{"compound": "Y2Sc2In2O", "space_group": "I4/mmm", "system": "W substitutional on Sc, dopant: W, 25%", "method": "SG4", "remark": "doubtful: the average over energy may be far from the value at the Fermi level itself, and can even change the other way", "density of states within about 0.4 eV of the Fermi energy [states/eV per atom]": 0.632}
{"compound": "Rh2CoRu5Ni4", "space_group": "Cm", "method": "HSE06", "remark": "doubtful: it includes the strain energy of another functional's geometry", "enthalpy of formation [eV/atom]": 0.08}
{"compound": "B1 indium arsenide", "system": "Na substitutional on In, 1 out of 16", "method": "PET-OMAD-S (machine-learned potential)", "ΔE_sub [eV]": -0.06}
{"compound": "Cs4TeHI", "space_group": "I4mm", "method": "r2SCAN", "theoretical largest spacing between adjacent energy levels near the Fermi level [eV]": 2.479, "theoretical HOMO-LUMO energy gap ΔE_HL [eV]": 2.479}
{"compound": "La2C2O", "space_group": "C2/c", "system": "(010) facet, d_slab = 8.6 Å", "method": "TM", "electron work function [eV]": 2.14}
{"compound": "Sr2In3GaO8", "space_group": "R-3m", "method": "LDA", "remark": "doubtful: it includes the strain energy of another functional's geometry", "enthalpy of formation [eV/atom]": -2.26}
{"compound": "NiNbO4", "space_group": "I41md", "system": "neutral vacancy on the Nb sublattice, 36-atom supercell", "method": "HSE06", "theoretical largest spacing between adjacent energy levels near the Fermi level [eV]": 1.367, "theoretical HOMO-LUMO energy gap ΔE_HL [eV]": 1.367, "total spin moment per cell [μ_B]": 7, "maximum spin magnetic moment on a single atom [μ_B]": 1.102}
{"compound": "SrGaSi", "space_group": "P-6m2", "method": "r2SCAN", "mean atomic volume [Å³/atom]": 23.9}
{"compound": "CuBiS2", "space_group": "Fdd2", "system": "(100) facet, d_slab = 7.6 Å", "method": "HSE06", "E_vac − E_VBM [eV]": 4.69}
{"compound": "In5Al", "space_group": "Cmmm", "system": "neutral vacancy on the Al sublattice, 36-atom cell, Al-rich growth conditions", "method": "PET-MAD-S 1.6 (machine-learned potential)", "formation energy E_f [eV]": -0.37}
{"compound": "Ba2CN2I2", "space_group": "C2/m", "system": "neutral vacancy on the Ba sublattice, 28 atoms per supercell, pure elements as reference", "method": "PBEsol", "formation energy E_f [eV]": 7.03}
{"compound": "La2SbSe", "space_group": "R-3m", "system": "(11-20) surface, 4.4 Å film", "method": "vdW-DF-cx", "electron work function [eV]": 2.68}
{"compound": "Cu2Zn3", "space_group": "Fdd2", "method": "optB88-vdW", "mean atomic volume [Å³/atom]": 13.1}
{"compound": "MoNi2", "space_group": "P6/mmm", "system": "(11-20) facet, d_slab = 10.1 Å", "method": "r2SCAN+rVV10", "surface energy [J m⁻²]": 3.25}
{"compound": "Ca5Ir3O12", "space_group": "P-62m", "system": "B substituting for O (5-fold site), 1 in 24", "method": "HSE06", "ΔE_sub [eV]": 5.83}
{"compound": "SrMn2Sb2", "space_group": "P-3m1", "system": "Si substitutional on Sb, 1 out of 12", "method": "r2SCAN", "theoretical HOMO-LUMO energy gap ΔE_HL [eV]": 0.000, "theoretical largest spacing between adjacent energy levels near the Fermi level [eV]": 0.226}
{"compound": "In6AlAs4Sb3", "space_group": "R3m", "system": "neutral In vacancy (site 1 of 6), 42-atom cell", "method": "r2SCAN+D3(BJ)-ATM", "remark": "doubtful: the moment doesn't fit the electron count, so bands are partly filled on this k-mesh", "total spin moment per cell [μ_B]": 0.778, "maximum spin magnetic moment on a single atom [μ_B]": 0.231}
{"compound": "YFeB", "space_group": "P4/nmm", "method": "mBEEF", "density of states within about 0.2 eV of the Fermi energy [states/eV per atom]": 0.670, "electron spin polarization in an energy window around E_F [%]": -38.54, "maximum spin magnetic moment on a single atom [μ_B]": 1.227}
{"compound": "RhSn", "space_group": "P-3m1", "system": "Cu substitutional on Rh, 1 out of 18", "method": "MACE-MPA-0 (machine-learned potential)", "ΔE_sub [eV]": 0.97}
{"compound": "β-beryllium oxide", "system": "Pt substitutional on Be, dopant: Pt, 12.5%", "method": "PBEsol", "total spin moment per cell [μ_B]": 2}
{"compound": "Pt2CuGa", "space_group": "P4/mmm", "system": "Au substitutional on Pt, dopant: Au, 25%", "method": "r2SCAN+SOC", "density of states within about 0.4 eV of the Fermi energy [states/eV per atom]": 0.249}
{"compound": "HfTiAg2", "space_group": "P4mm", "system": "Nb substituting for Hf, 1 in 8", "method": "r2SCAN", "a [Å]": 3.342, "cell length c [Å]": 6.444, "average bond length at the dopant site (14 nearest neighbors) [Å]": 3.064, "ΔV/V (per-atom volumes) [%]": -0.587}
{"compound": "KGaSe2", "space_group": "C2/c", "method": "HSE06", "m_h* (harmonic average over directions) [mₑ]": 1.093}
{"compound": "LiNi2P2", "space_group": "I4/mmm", "system": "Cd substitutional on Li, 1 out of 5", "method": "HSE06", "remark": "doubtful: it includes the strain energy of another functional's geometry", "ΔE_sub [eV]": 1.61}
{"compound": "La2NiAgZn", "space_group": "P21/m", "system": "(001) facet, d_slab = 6.9 Å", "method": "PBEsol", "density of states within about 0.2 eV of the Fermi energy [states/eV per atom]": 0.922}
{"compound": "RuRh6Pd", "space_group": "P4/mmm", "system": "neutral Rh on the Pd site, 32 atoms per supercell, pure elements as reference", "method": "MACE-MPA-0 (machine-learned potential)", "formation energy E_f [eV]": -0.13}
{"compound": "K3H2F", "space_group": "Immm", "system": "(100) surface, 3.9 Å film", "method": "LDA", "E_vac − E_VBM [eV]": 3.48}
{"compound": "TaV5Ni2", "space_group": "P-4m2", "method": "RPA@r2SCAN", "enthalpy of formation [eV/atom]": -0.11}
{"compound": "GaTaO4 (gallium tantalate)", "space_group": "Pbcn", "system": "(010) facet, d_slab = 11.6 Å", "method": "MACE-MPA-0 (machine-learned potential)", "surface energy [J m⁻²]": 0.90}
{"compound": "CrPdP", "space_group": "P-62m", "method": "SevenNet-0 (machine-learned potential)", "mean atomic volume [Å³/atom]": 14.3}
{"compound": "TaNb2Si2", "space_group": "P4/mbm", "system": "neutral vacancy on the Ta sublattice, 30 atoms per supercell, pure elements as reference", "method": "HSE06", "remark": "doubtful: it includes the strain energy of another functional's geometry", "formation energy E_f [eV]": 2.41}
{"compound": "YSI", "space_group": "Pmmn", "system": "sheet, 1-layer", "method": "r2SCAN+D3(BJ)", "cleaving energy [J m⁻²]": 0.18}